First-principles data

Calculations on gaseous SiF4(NH3) (name: amminetetrafluorosilicon) with ωB97X-D3(BJ) yield a distance from the silicon centre to a ligand fluorine atom of 1.607 angstrom, a Si-N internuclear distance of 2.087 angstrom, a smallest F–Si–F bond angle of 97 deg, a widest angle at silicon between two Si–F bonds of 118 deg, a θ$_{min}$(F–Si–N) of 83 deg and a maximum F–Si–N valence angle of 180 deg.
With ωB97X-D3(BJ), we obtain for gaseous SiF2(OH)⁻ (singlet, anion of: difluoro(hydroxo)silicon) a distance from the silicon centre to a ligand fluorine atom of 1.692 angstrom, a Si-O internuclear distance of 1.718 angstrom, an angle F-Si-F of 95 deg and a F-Si-O bond angle of 98 deg.
Calculations on the second transition state in the aqueous cleavage of the Si-F bond of Si(OSiH3)3-F (a cluster model of fluorinated SiO2) by OH⁻ (3 further explicit waters, etchant at 1 mol/L, associative path; at this point: Si-F breaks) with B3LYP-D4/C-PCM yield a Si–F_LG distance (LG: leaving group) of 2.126 angstrom and a modulus of the imaginary frequency ω$_{i}$ of 125 1/cm.
With ωB97X-D3(BJ), we obtain for the gas-phase ligand exchange SiF4 + Si2H6 → SiHF3 + SiH3SiH2F a bond length r(Si–F) (reactant 1, reacting bond) of 1.57 angstrom, a Si–F Mayer bond order in the first reactant (reacting bond) of 1.20, a q(Si) (Hirshfeld, reactant 1) of 0.69 e, a Si–H bond length (reacting bond, second reactant) of 1.49 angstrom, a Mayer bond order (MBO) of the reactive Si–H bond in the second reactant of 0.95 and a second reactant's Hirshfeld charge on the reaction-site silicon atom of 0.2 e.
Calculations on gaseous SiF3(OtBu) with PBE0-D3(BJ) yield a Si-F bond length (central atom to ligand) of 1.577 angstrom, a Si-O bond length (central atom to ligand) of 1.590 angstrom, an IAO atomic charge at the Si centre of 2.05 e and a q$_{Bader}$(Si), central atom of 3.33 e.
Calculations on gaseous SiF3(NHiPr) with PBE0-D3(BJ) yield a Si-F bond length (central atom to ligand) of 1.578 angstrom, a Si-N bond length (central atom to ligand) of 1.667 angstrom, an IAO atomic charge at the Si centre of 1.99 e and a q$_{Bader}$(Si), central atom of 3.29 e.
Calculations on gaseous SiF3(NEtMe)⁺ (doublet, cation of: (ethylmethylamino)trifluorosilane) with ωB97X-D3(BJ) yield a distance from the silicon centre to a ligand fluorine atom of 1.556 angstrom, a Si-N internuclear distance of 1.802 angstrom, a smallest F–Si–F bond angle of 112 deg, a widest angle at silicon between two Si–F bonds of 113 deg, a θ$_{min}$(F–Si–N) of 105 deg and a maximum F–Si–N valence angle of 106 deg.
With ωB97X-D3(BJ), we obtain for the saddle point for the gas-phase InF$_{3}$ + Si$_{2}$H$_{6}$ → InHF$_{2}$ + SiH$_{3}$SiH$_{2}$F ligand-exchange reaction (singlet PES) an incipient Si–F bond distance of 1.93 angstrom and a Mayer bond order between the bond-forming Si and F atoms of 0.51.
With ωB97X-D3(BJ), we obtain for gaseous SiF2Br⁻ (singlet, anion of: bromodifluorosilyl radical) a distance from the silicon centre to a ligand fluorine atom of 1.659 angstrom, a Si-Br internuclear distance of 2.451 angstrom, a Br-Si-F bond angle of 96 deg and an angle F-Si-F of 97 deg.
Calculations on gaseous SiF2(NHtBu) (name: (tert-butylamido)difluorosilicon) with ωB97X-D3(BJ) yield a distance from the silicon centre to a ligand fluorine atom of 1.605 angstrom, a Si-N internuclear distance of 1.701 angstrom, an angle F-Si-F of 107 deg, a θ$_{min}$(F–Si–N) of 105 deg and a maximum F–Si–N valence angle of 112 deg.
With PBE0-D3(BJ), we obtain for gaseous SiF3(OEt) a Si-F bond length (central atom to ligand) of 1.574 angstrom, a Si-O bond length (central atom to ligand) of 1.595 angstrom, an IAO atomic charge at the Si centre of 2.08 e and a q$_{Bader}$(Si), central atom of 3.33 e.
With B3LYP-D4/C-PCM, we obtain for the transition state in the aqueous cleavage of the Si-F bond of Si(SiH3)3-F (a cluster model of silicon after a halogen's etch) by water (helped by NH4⁺) (3 further explicit waters, etchant at 1 mol/L, direct path with no adduct; at this point: Si-O forms, Si-F breaks and 4 H transfers) a Si–F_LG distance (LG: leaving group) of 2.147 angstrom, a modulus of the imaginary frequency ω$_{i}$ of 99 1/cm, a Si···O distance for the bond being formed of 1.811 angstrom and an angle θ between the incipient bond and the bond to the leaving group (LG) of 167 deg.